## LaFeGa5Ge in P4mm, double counting: fixed, bands: r2scan, kelvin: 600
r2SCAN+DMFT at 600 K with a fixed double counting, paramagnetic results
paramagnetic DMFT band gap: 0.0 eV
max. long-lived local moment mz (DMFT, PM phase): 1.23 μB
highest DMFT-calculated instantaneous local moment along the quantization axis: 1.97 μB

## AgHg₂InTe₄ in I4̄2m
r2SCAN+rVV10 results
bulk elastic modulus: 44 GPa

## RuO₄ in C2/c, spin-unpolarized
r²SCAN results
crystallographic density Dx: 3.50 g/cc
cohesion energy: 4.21 eV atom⁻¹
measured: RuO4 (monoclinic, C2/c): density = 3.29 g/cm³ (298 K)

## Ag₃VO₄ in Pnma, spin-unpolarized
r²SCAN results
crystallographic density Dx: 6.03 g/cc